First-principles data

Within r2SCAN+rVV10, Al(111) on BaF2(111) is found to have a shortest distance across of 1.85 Å and an interface dipole of 1.76 eV.